Simulation summary

Within HSE06+SOC, holes in SrCaAgBi (F-43m, no. 216) is found to have a Seebeck coefficient S at T = 600 K and doping concentration 1e+18 cm⁻³ of -28 uV/K, a Seebeck coefficient S at T = 600 K and doping concentration 1e+19 cm⁻³ of -7 uV/K, a Seebeck coefficient S at T = 600 K and doping concentration 1e+20 cm⁻³ of 117 uV/K and a Seebeck coefficient S at T = 600 K and doping concentration 1e+21 cm⁻³ of 66 uV/K.